Simulation summary

r²SCAN+rVV10 run on SrZn2P2 [P-3m1] finished: r2SCAN-BTE phonon thermal conductivity at 300 K, maximised over all directions = 10.25 W m-1 K-1